Relaxed structures from a DFT study of Si on Ga's site at the Ga core of the Frank partial of vacancy type in GaAs (F-43m)

They can include metastable forms and reference structures, such as a clean host or a free molecule. Learned potentials proposed many of the starting structures, and made any amorphous part.

The defect in the dipole's cell (As308Ga307Si, charge +1), relaxed in r2SCAN:
616
Lattice="21.3215 -21.2769 -1.8854 20.0624 21.2769 1.9412 0 0 16.0337" pbc="T T T"
As 23.974 -11.869 0.049
Ga 26.295 -11.038 0.027
As 26.305 -8.569 0.032
Ga 28.569 -7.636 0.006
As 33.076 -7.47 0.031
Ga 7.865 -6.641 0.043
As 28.553 -5.189 0.021
Ga 24 -4.544 0.04
As 7.915 -4.171 0.032
Si 30.529 -3.88 0.033
As 35.287 -3.737 0.05
Ga 10.279 -3.619 -0.032
Ga 3.353 -2.957 0.03
As 24.073 -2.113 0.038
Ga 29.499 -1.719 0.034
Ga 26.32 -1.225 0.019
As 3.497 -0.473 0.042
As 37.714 -0.351 0.049
As 19.108 -18.34 0.091
Ga 21.496 -17.578 0.093
As 21.585 -15.114 0.072
Ga 23.943 -14.336 0.059
Ga 16.945 -14.102 0.077
As 17 -11.637 0.07
Ga 19.346 -10.95 0.064
Ga 12.43 -10.403 0.077
As 19.379 -8.501 0.062
As 12.447 -7.949 0.089
Ga 21.699 -7.757 0.052
Ga 14.815 -7.39 0.059
Ga 35.279 -6.268 0.051
As 21.706 -5.313 0.052
As 14.85 -4.959 0.061
Ga 17.194 -4.327 0.066
Ga 37.65 -2.845 0.055
As 17.248 -1.909 0.088
Ga 19.561 -1.17 0.068
Ga 12.704 -0.598 0.095
Ga 14.957 2.117 0.216
As 12.603 1.734 0.871
Ga 9.471 7.558 1.785
As 7.358 6.178 1.938
As 14.091 7.655 1.923
As 9.532 10.018 1.875
As 16.307 11.025 1.949
Ga 11.687 11.314 1.911
Ga 27.457 -14.299 2.034
As 27.47 -11.795 2.04
Ga 29.683 -10.648 2.016
As 29.756 -8.18 2.04
Ga 25.154 -7.771 2.039
Ga 31.876 -6.821 2.025
As 25.164 -5.317 2.028
Ga 27.414 -4.372 2.037
As 31.852 -4.281 1.979
As 4.504 -3.836 2.033
Ga 6.894 -3.168 2.034
Ga 34.065 -2.896 2.022
As 27.741 -1.949 1.99
As 7.173 -0.655 2.023
As 34.073 -0.291 2.039
Ga 4.813 0.315 2.021
Ga 31.874 0.985 2.03
As 22.988 1.182 2.044
Ga 25.292 1.958 2.028
As 4.969 2.816 2.01
As 32.154 3.468 2.017
Ga 7.376 3.6 2.018
Ga 34.539 4.031 2.023
As 25.302 4.363 2.022
As 18.537 4.525 2.043
Ga 27.648 4.924 2.018
Ga 20.824 5.305 2.026
As 34.65 6.516 2.013
As 27.726 7.357 2.003
As 20.844 7.744 1.992
Ga 30.103 7.865 2.007
Ga 23.159 8.481 1.996
Ga 16.336 8.582 1.962
As 30.124 10.321 1.999
As 23.187 10.924 1.982
Ga 25.527 11.605 1.988
Ga 18.613 11.865 1.964
As 25.562 14.052 1.978
As 18.637 14.321 1.955
Ga 20.978 15.104 1.966
As 21.043 17.564 1.958
As 22.68 -18.408 2.102
Ga 17.94 -17.488 2.094
As 25.117 -15.15 2.067
As 18.064 -15.01 2.08
Ga 20.425 -14.277 2.077
As 20.481 -11.813 2.067
As 13.548 -11.335 2.07
Ga 22.817 -11.046 2.055
Ga 15.9 -10.715 2.073
As 22.845 -8.586 2.051
As 15.924 -8.265 2.074
As 8.959 -7.567 2.055
Ga 18.27 -7.622 2.067
Ga 11.309 -6.963 2.064
As 18.297 -5.185 2.071
As 11.325 -4.48 2.07
Ga 20.609 -4.453 2.06
Ga 13.734 -4.115 2.066
As 20.686 -2.017 2.065
As 13.71 -1.72 2.075
Ga 22.986 -1.242 2.05
Ga 16.086 -1.075 2.081
Ga 38.956 0.458 2.052
As 16.258 1.317 2.092
Ga 18.523 2.096 2.062
Ga 13.994 5.26 2.126
As 11.571 4.741 2.537
As 12.747 1.497 3.387
As 10.848 6.879 3.663
Ga 12.896 8.274 3.907
As 12.892 10.709 3.925
As 15.148 14.249 3.944
As 17.501 17.598 3.949
As 19.97 20.877 3.949
Ga 26.273 -11.048 4.046
As 26.278 -8.586 4.047
As 12.45 -7.936 4.045
Ga 28.506 -7.594 4.034
As 33.067 -7.455 4.035
As 28.491 -5.193 4.038
Ga 24.026 -4.546 4.043
Ga 30.527 -3.873 4.025
As 35.255 -3.733 4.036
Ga 3.353 -2.961 4.029
As 24.123 -2.112 4.042
Ga 29.538 -1.683 4.046
As 3.501 -0.477 4
Ga 1.164 0.396 3.996
As 30.536 0.504 4.043
Ga 35.367 0.523 4.043
As 26.408 1.163 4.04
Ga 15.042 2.112 4.028
As 8.555 2.61 4.046
As 35.618 3.051 4.032
Ga 3.75 3.648 3.996
As 28.738 4.126 4.045
As 21.915 4.455 4.037
Ga 31.126 4.481 4.035
Ga 24.22 5.195 4.042
Ga 17.431 5.347 4.046
As 31.213 6.938 4.016
Ga 33.576 7.483 4.019
As 24.272 7.624 4.001
As 17.438 7.78 3.987
Ga 26.612 8.276 3.986
Ga 19.734 8.586 3.998
As 26.642 10.709 3.986
As 19.748 11.035 3.976
Ga 29.016 11.251 4
Ga 15.132 11.769 3.952
Ga 22.075 11.797 3.983
As 22.119 14.253 3.973
Ga 24.474 14.968 3.983
Ga 17.468 15.129 3.956
Ga 19.873 18.4 3.958
As 19.107 -18.343 4.101
Ga 21.495 -17.584 4.107
As 21.58 -15.12 4.085
Ga 23.936 -14.345 4.075
Ga 16.946 -14.104 4.082
As 23.96 -11.88 4.063
As 17.003 -11.639 4.075
Ga 19.349 -10.949 4.072
Ga 12.438 -10.39 4.059
As 19.384 -8.498 4.068
Ga 21.707 -7.755 4.058
Ga 14.814 -7.369 4.084
Ga 7.858 -6.637 4.059
Ga 35.272 -6.26 4.052
As 21.723 -5.309 4.056
As 14.841 -4.933 4.094
Ga 17.191 -4.324 4.077
As 7.9 -4.164 4.064
Ga 37.628 -2.846 4.054
As 17.248 -1.905 4.069
Ga 19.559 -1.164 4.059
Ga 26.379 -1.211 4.067
Ga 12.711 -0.789 4.136
As 37.71 -0.352 4.052
Ga 8.248 0.108 4.148
As 19.562 1.266 4.092
Ga 21.859 2.023 4.05
As 15.17 4.505 4.087
Ga 10.269 -3.643 4.177
Ga 11.028 3.087 4.251
As 10.354 -1.224 4.816
Ga 28.619 1.84 4.803
Ga 9.558 7.318 5.787
As 9.599 9.871 5.834
As 7.347 6.143 5.901
As 13.993 7.525 5.94
Ga 11.68 11.313 5.92
Ga 27.492 -14.317 6.047
As 27.487 -11.809 6.036
Ga 29.713 -10.675 5.957
As 29.773 -8.192 6.004
Ga 31.884 -6.78 6.036
Ga 27.405 -4.384 6.05
As 31.885 -4.263 6.026
As 4.467 -3.851 6.043
As 27.757 -1.956 6.047
As 34.128 -0.33 6.049
Ga 4.666 0.336 6.03
Ga 31.941 0.884 6.041
As 22.949 1.169 6.049
Ga 25.225 1.918 6.038
As 4.952 2.818 6
As 32.156 3.419 6.029
Ga 7.376 3.594 6.018
Ga 34.529 4.027 6.035
As 25.345 4.345 6.028
Ga 27.673 5.068 6.028
Ga 20.808 5.294 6.043
As 34.651 6.513 6.026
As 27.711 7.463 6.013
As 20.857 7.736 5.999
Ga 30.108 7.886 6.014
Ga 16.249 8.516 5.981
Ga 23.169 8.482 6.004
As 30.134 10.338 6.007
As 23.188 10.923 5.99
As 16.281 10.98 5.963
Ga 25.533 11.584 5.997
Ga 18.591 11.843 5.975
As 25.562 14.037 5.991
As 18.625 14.307 5.964
Ga 20.969 15.095 5.972
As 21.04 17.558 5.963
As 22.691 -18.407 6.114
Ga 17.937 -17.487 6.102
As 25.135 -15.151 6.075
As 18.06 -15.009 6.09
Ga 20.42 -14.277 6.086
As 20.477 -11.813 6.077
As 13.539 -11.313 6.077
Ga 22.81 -11.045 6.067
Ga 15.899 -10.727 6.078
As 22.839 -8.586 6.064
As 15.927 -8.283 6.076
Ga 25.146 -7.767 6.053
As 8.974 -7.574 6.061
Ga 18.271 -7.626 6.074
Ga 11.359 -7.092 6.077
As 25.152 -5.315 6.054
As 18.298 -5.191 6.075
As 11.412 -4.664 6.084
Ga 20.611 -4.459 6.062
Ga 13.748 -4.011 6.101
Ga 6.835 -3.169 6.065
Ga 34.066 -2.939 6.052
As 20.673 -2.025 6.064
As 13.859 -1.567 6.144
Ga 22.985 -1.257 6.05
Ga 16.207 -1.032 6.09
As 6.924 -0.639 6.084
Ga 38.962 0.454 6.06
As 16.058 1.371 6.135
Ga 18.389 2.111 6.081
As 18.508 4.537 6.071
Ga 13.898 5.076 6.074
As 12.108 3.435 6.384
As 10.383 -1.189 7.342
Ga 28.618 1.838 7.274
As 10.705 6.861 7.844
Ga 12.826 8.205 7.934
As 12.869 10.672 7.932
As 15.134 14.248 7.949
Ga 26.286 -11.047 8.044
As 26.291 -8.587 8.049
Ga 28.536 -7.621 8.024
As 33.064 -7.448 8.048
As 28.515 -5.21 8.038
As 7.915 -4.172 8.049
Ga 10.279 -3.619 7.985
Ga 3.349 -2.957 8.047
Ga 26.366 -1.212 8.038
Ga 8.334 0.204 7.964
Ga 1.161 0.397 8.035
As 30.538 0.508 8.038
As 26.405 1.163 8.034
As 8.586 2.819 8.046
As 35.618 3.048 8.038
Ga 3.769 3.649 8.005
As 28.738 4.13 8.015
As 21.924 4.45 8.04
Ga 31.126 4.488 8.019
Ga 24.226 5.193 8.015
As 31.213 6.943 8.018
Ga 33.573 7.499 8.024
As 24.271 7.622 8.013
As 17.445 7.782 7.982
Ga 26.61 8.275 8.035
Ga 19.74 8.585 7.992
As 26.639 10.707 8.013
As 19.747 11.032 7.981
Ga 29.011 11.248 8.01
Ga 15.107 11.76 7.955
Ga 22.073 11.792 7.991
As 22.109 14.247 7.981
Ga 24.459 14.956 7.988
Ga 17.458 15.129 7.962
As 17.491 17.601 7.951
Ga 19.871 18.403 7.963
As 19.993 20.879 7.956
As 19.106 -18.342 8.107
Ga 21.494 -17.58 8.11
As 21.582 -15.118 8.089
Ga 23.939 -14.341 8.076
Ga 16.947 -14.099 8.093
As 23.968 -11.877 8.066
As 17.002 -11.635 8.087
Ga 19.347 -10.948 8.081
Ga 12.431 -10.402 8.094
As 19.38 -8.498 8.079
As 12.448 -7.947 8.106
Ga 21.701 -7.755 8.069
Ga 14.817 -7.389 8.076
Ga 7.865 -6.641 8.06
Ga 35.269 -6.258 8.067
As 21.711 -5.309 8.069
As 14.853 -4.958 8.078
Ga 24.009 -4.545 8.057
Ga 17.199 -4.327 8.083
Ga 30.554 -3.882 8.051
As 35.27 -3.732 8.066
Ga 37.633 -2.848 8.071
As 24.111 -2.111 8.055
As 17.256 -1.909 8.105
Ga 29.561 -1.69 8.051
Ga 19.571 -1.171 8.084
Ga 12.704 -0.596 8.112
As 3.496 -0.473 8.059
As 37.711 -0.354 8.065
Ga 35.365 0.52 8.06
As 19.571 1.259 8.053
Ga 21.867 2.017 8.055
As 15.11 4.523 8.118
Ga 17.386 5.351 8.079
Ga 14.955 2.119 8.234
Ga 10.73 4.352 8.163
As 12.602 1.735 8.889
Ga 9.47 7.565 9.801
As 14.087 7.661 9.94
As 9.531 10.026 9.892
Ga 11.68 11.336 9.928
Ga 29.684 -10.631 10.031
As 29.761 -8.163 10.046
Ga 27.406 -4.393 10.038
As 4.503 -3.836 10.048
As 27.737 -1.961 10.043
As 7.172 -0.654 10.04
Ga 4.813 0.315 10.037
Ga 31.884 1.003 10.042
Ga 25.296 1.958 10.049
As 4.969 2.817 10.027
As 32.159 3.482 10.038
Ga 7.376 3.602 10.034
Ga 34.544 4.037 10.039
As 25.303 4.363 10.041
Ga 27.647 4.93 10.04
Ga 20.825 5.305 10.042
As 7.359 6.18 9.954
As 34.653 6.521 10.029
As 27.726 7.361 10.023
As 20.845 7.744 10.009
Ga 30.104 7.866 10.025
Ga 23.159 8.481 10.013
Ga 16.334 8.587 9.979
As 30.126 10.322 10.016
As 23.187 10.924 9.999
As 16.302 11.03 9.966
Ga 25.527 11.604 10.007
Ga 18.609 11.868 9.98
As 25.562 14.051 9.995
As 18.631 14.324 9.971
Ga 20.973 15.104 9.983
As 21.035 17.564 9.975
As 22.68 -18.408 10.119
Ga 17.94 -17.488 10.11
As 25.117 -15.15 10.083
As 18.063 -15.011 10.097
Ga 20.424 -14.278 10.094
Ga 27.458 -14.296 10.051
As 20.479 -11.814 10.084
As 27.472 -11.792 10.055
As 13.548 -11.335 10.088
Ga 22.814 -11.048 10.072
Ga 15.9 -10.715 10.091
As 22.84 -8.589 10.07
As 15.925 -8.265 10.091
Ga 25.148 -7.772 10.054
As 8.96 -7.567 10.072
Ga 18.272 -7.621 10.085
Ga 11.309 -6.964 10.081
Ga 31.886 -6.782 10.057
As 25.152 -5.32 10.057
As 18.302 -5.185 10.089
As 11.326 -4.48 10.086
Ga 20.615 -4.453 10.079
As 31.885 -4.268 10.075
Ga 13.736 -4.115 10.083
Ga 6.893 -3.168 10.05
Ga 34.051 -2.923 10.065
As 20.7 -2.017 10.081
As 13.71 -1.72 10.091
Ga 23.006 -1.247 10.067
Ga 16.087 -1.075 10.095
As 34.069 -0.3 10.056
Ga 38.954 0.456 10.067
As 22.993 1.179 10.063
As 16.258 1.316 10.108
Ga 18.523 2.095 10.077
As 18.538 4.525 10.059
Ga 13.992 5.265 10.143
As 11.57 4.744 10.555
As 12.746 1.497 11.403
As 10.847 6.883 11.678
Ga 12.892 8.283 11.924
As 12.885 10.72 11.941
Ga 28.506 -7.594 12.037
Ga 3.353 -2.96 12.045
Ga 29.536 -1.684 12.008
Ga 26.377 -1.214 12.039
As 3.501 -0.477 12.017
Ga 1.164 0.396 12.012
As 30.538 0.502 12.047
Ga 35.369 0.523 12.045
Ga 15.042 2.112 12.043
As 35.618 3.051 12.048
Ga 3.75 3.649 12.012
As 31.213 6.937 12.035
Ga 33.576 7.483 12.036
As 24.272 7.623 12.019
As 17.437 7.781 12.002
Ga 26.613 8.274 12.008
Ga 19.734 8.587 12.014
As 26.643 10.708 12.005
As 19.746 11.036 11.991
Ga 29.016 11.25 12.017
Ga 15.127 11.775 11.97
Ga 22.074 11.797 12
As 15.141 14.254 11.961
As 22.118 14.254 11.988
Ga 24.472 14.968 12
Ga 17.462 15.131 11.974
As 17.489 17.6 11.969
Ga 19.865 18.4 11.976
As 19.968 20.876 11.965
As 19.108 -18.342 12.118
Ga 21.496 -17.583 12.123
As 21.581 -15.12 12.101
Ga 23.936 -14.345 12.091
Ga 16.944 -14.107 12.099
As 23.96 -11.88 12.079
As 17.002 -11.642 12.092
Ga 19.348 -10.95 12.089
Ga 26.273 -11.048 12.059
Ga 12.437 -10.392 12.077
As 26.278 -8.586 12.061
As 19.383 -8.5 12.087
As 12.449 -7.938 12.062
Ga 21.706 -7.756 12.077
As 33.068 -7.455 12.064
Ga 14.813 -7.37 12.101
Ga 7.858 -6.637 12.076
Ga 35.272 -6.261 12.078
As 21.723 -5.31 12.081
As 28.491 -5.193 12.053
As 14.84 -4.933 12.11
Ga 24.025 -4.547 12.07
Ga 17.19 -4.324 12.093
As 7.9 -4.164 12.079
Ga 30.526 -3.872 12.072
As 35.254 -3.733 12.077
Ga 37.628 -2.847 12.087
As 24.12 -2.113 12.079
As 17.247 -1.906 12.081
Ga 19.558 -1.164 12.07
As 37.711 -0.352 12.07
As 26.407 1.161 12.066
As 19.562 1.265 12.107
Ga 21.859 2.022 12.065
As 8.555 2.611 12.062
As 28.739 4.119 12.063
As 15.17 4.506 12.102
As 21.915 4.455 12.053
Ga 31.125 4.48 12.056
Ga 24.22 5.195 12.06
Ga 17.431 5.348 12.061
Ga 10.269 -3.643 12.193
Ga 12.71 -0.788 12.151
Ga 8.248 0.108 12.164
Ga 11.028 3.088 12.268
As 10.354 -1.224 12.832
Ga 28.622 1.831 12.82
Ga 9.558 7.318 13.802
As 9.599 9.871 13.847
As 7.347 6.143 13.917
Ga 11.68 11.313 13.946
Ga 29.713 -10.692 13.972
As 29.769 -8.208 14.011
Ga 4.666 0.336 14.047
Ga 31.937 0.867 14.049
As 4.952 2.819 14.016
As 32.152 3.406 14.05
Ga 7.376 3.594 14.035
As 25.343 4.343 14.046
Ga 27.674 5.055 14.049
As 34.648 6.508 14.043
As 13.992 7.524 13.953
As 27.712 7.452 14.033
As 20.856 7.736 14.014
Ga 30.106 7.884 14.032
Ga 16.248 8.515 13.996
Ga 23.168 8.482 14.02
As 30.132 10.336 14.024
As 23.188 10.923 14.006
As 16.281 10.98 13.977
Ga 25.532 11.585 14.014
Ga 18.591 11.843 13.991
As 25.561 14.038 14.007
As 18.625 14.307 13.979
Ga 20.969 15.095 13.989
As 21.04 17.558 13.978
As 22.692 -18.406 14.131
Ga 17.94 -17.486 14.119
As 25.135 -15.151 14.092
As 18.061 -15.008 14.107
Ga 20.421 -14.276 14.103
Ga 27.492 -14.32 14.064
As 20.478 -11.812 14.094
As 27.485 -11.811 14.051
As 13.536 -11.317 14.094
Ga 22.813 -11.044 14.084
Ga 15.897 -10.73 14.096
As 22.843 -8.584 14.082
As 15.925 -8.286 14.093
Ga 25.151 -7.766 14.067
As 8.973 -7.574 14.078
Ga 18.268 -7.628 14.091
Ga 11.358 -7.092 14.093
Ga 31.874 -6.819 14.068
As 25.164 -5.314 14.083
As 18.293 -5.194 14.093
As 11.411 -4.665 14.1
Ga 20.604 -4.46 14.081
Ga 27.412 -4.364 14.05
As 31.852 -4.274 14.12
Ga 13.747 -4.012 14.117
As 4.468 -3.851 14.058
Ga 6.836 -3.169 14.081
Ga 34.082 -2.912 14.095
As 20.658 -2.026 14.08
As 27.755 -1.944 14.097
Ga 22.963 -1.254 14.067
Ga 16.207 -1.032 14.104
As 6.924 -0.639 14.1
As 34.135 -0.321 14.065
Ga 38.964 0.456 14.075
As 22.943 1.171 14.067
As 16.057 1.37 14.15
Ga 25.22 1.917 14.059
Ga 18.388 2.111 14.095
Ga 34.526 4.021 14.051
As 18.507 4.537 14.086
Ga 13.898 5.075 14.088
Ga 20.807 5.295 14.058
As 13.858 -1.568 14.159
As 12.109 3.432 14.402
Ga 28.62 1.802 15.294
As 10.384 -1.189 15.359
As 10.705 6.859 15.859
As 12.876 10.66 15.949
Ga 8.334 0.203 15.98
Ga 3.77 3.649 16.022
As 28.738 4.1 16.033
Ga 31.122 4.48 16.036
Ga 24.224 5.194 16.032
As 31.21 6.936 16.035
Ga 33.57 7.494 16.041
As 24.269 7.623 16.03
As 17.446 7.78 15.997
Ga 12.829 8.196 15.951
Ga 19.74 8.584 16.008
As 26.639 10.706 16.029
As 19.748 11.031 15.997
Ga 29.01 11.248 16.027
Ga 15.111 11.754 15.973
Ga 22.073 11.792 16.007
As 15.142 14.243 15.967
As 22.11 14.247 15.997
Ga 24.46 14.957 16.004
Ga 17.465 15.127 15.981
As 17.503 17.599 15.972
Ga 19.88 18.403 15.981
As 19.995 20.88 15.973
Ga 1.162 0.398 16.052
As 30.545 0.448 16.051
Ga 35.371 0.527 16.078
As 26.397 1.151 16.051
As 19.568 1.26 16.07
Ga 21.862 2.02 16.072
As 8.586 2.818 16.062
As 35.62 3.051 16.056
As 15.111 4.521 16.133
As 21.922 4.452 16.057
Ga 17.386 5.35 16.095
Ga 26.609 8.273 16.05
Ga 10.73 4.35 16.179
